Calculated properties

Formula & Space group & System & Theory & Remark & Net spin on all the C atoms [electrons] & Net spin on all the Si atoms [electrons] & Net spin on all the V atoms [electrons] \\
\hline
4H-SiC & P63mc & vanadium (V, which isn't a vacancy) on Si's site next to interstitial C, 4H polytype, charge +1, spin 1, on the quasi-cubic site of Si, about C3v symmetry & HSE & the ground state is unsure & 0.83 & 0.19 & 0.98 \\